{"compound": "Ni2VPO7", "space_group": "#8", "system": "all spins aligned parallel", "method": "HSE06 hybrid DFT", "magnetic moment [μB/atom]": 0.36}